MGGAC predicts that MgGe2S2Se (I4/mmm) has a calculated lowest direct band-gap energy E_dir of 0.866 eV.